According to MEAM (force field), 3C-carborundum has a ΔH_mix from the Fd-3m end members C and Si of -375.3 meV per atom.

According to MACE-MPA-0 (machine-learned potential), YZrCo6B4 (P6/mmm) has a θ_D from the mean sound velocity of 596.6 K.

At the PET-OMat-S (machine-learned potential) level, the (010) surface of Ge1 Pb1 S1 Se1 (Pmn21, #31) (d_slab = 11.5 Å) shows a specific surface energy of 0.03 J/m^2.

At the DFT (PBE) level, a slab cut parallel to the (001) plane of Ta (tantalum metal) (thickness ≈ 10 Å, Ti substituted for the outermost Ta) shows an electronic density of states near the Fermi level (within about 0.2 eV) of 1.389 states/eV per atom.

According to DFT (PBEsol), the (100) surface of ordered Al0.5Ga0.5N (Pca21, #29) (d_slab = 13.7 Å) (remark: doubtful: it includes the strain energy of another functional's geometry) has a specific surface energy of 2.01 J/m^2.

According to r2SCAN+rVV10, Nb2 O9 Sr3 Ta1 (P-3m1, #164) has a V/N of 13.1 Å³ per atom.

At the DFT (PBEsol) level, the point defect V_Zn⁰ (site 3 of 4) in Cd1 Mg1 O6 Zn4 (P3m1, #156) (36 atoms/cell) (remark: doubtful: the moment doesn't fit the electron count, so bands are partly filled on this k-mesh) shows a total magnetization of the cell of 1.839 μ_B and a highest spin magnetic moment among all atomic sites of 0.312 μ_B.

At the rev-vdW-DF2 level, a 2D slab of ordered W0.5Mo0.5Te2 (Pmn21, #31) (2 monolayers) shows a cleavage energy of 0.37 J/m^2.